First-principles data

With r2SCAN, we obtain for Sr$_7$In$_3$O$_2$ (Cmmm, No. 65) a heat of formation of -1.31 eV atom⁻¹. Calculations on Sr$_2$AgSn$_5$ (I4mm, No. 107) with r2SCAN yield a heat of formation of -0.35 eV atom⁻¹. With r2SCAN, we obtain for CeCo4B4-type YRh$_4$B$_4$ a heat of formation of -0.64 eV atom⁻¹. Calculations on BaPdIO$_6$ (C2, No. 5) with r2SCAN yield a heat of formation of -1.11 eV atom⁻¹. With r2SCAN+U, we obtain for Y$_8$Cu$_7$MgO$_{20}$ (P1, No. 1) a heat of formation of -2.65 eV atom⁻¹. With r2SCAN+rVV10, we obtain for Na$_3$CrTi$_2$Te$_6$ (C2/m, No. 12) a heat of formation of -0.89 eV atom⁻¹. With r2SCAN+rVV10, we obtain for C$_{28}$H$_{40}$Cl$_4$N$_2$Nb (P1, No. 1) a heat of formation of -0.21 eV atom⁻¹. Calculations on Gd$_2$Y$_2$CBr$_5$ (C2/m, No. 12) with r2SCAN+rVV10 yield a heat of formation of -1.67 eV atom⁻¹. Calculations on AuBa₈N₂ (C2/c) with r2SCAN+rVV10 yield a heat of formation of -0.43 eV atom⁻¹. With r2SCAN, we obtain for Sr$_2$MgIn$_3$ (Fmmm, No. 69) a heat of formation of -0.49 eV atom⁻¹. With r2SCAN+rVV10, we obtain for C$_{13}$H$_8$O$_3$S (C2/c, No. 15) a heat of formation of -0.15 eV atom⁻¹. With r2SCAN, we obtain for olivine-type LiInGeO$_4$ a heat of formation of -1.98 eV atom⁻¹. Calculations on LiY(CN$_2$)$_2$ (Pbcn, No. 60) with r2SCAN yield a heat of formation of -0.87 eV atom⁻¹. With r2SCAN+rVV10, we obtain for KPdUSe$_3$ (Cmcm, No. 63) a heat of formation of -1.28 eV atom⁻¹. Calculations on K$_2$BiCrSe$_4$ (P2/m, No. 10) with r2SCAN+rVV10 yield a heat of formation of -0.97 eV atom⁻¹. Calculations on La$_4$O$_3$Br$_4$ (Pmm2, No. 25) with r2SCAN yield a heat of formation of -2.98 eV atom⁻¹.